Computed values

| compound | space group | case | theory | electron effective mass [mₑ] |
|---|---|---|---|---|
| SnGeSi₂O₈ | #6 | 1 + 1 superlattice | WC | 0.33 |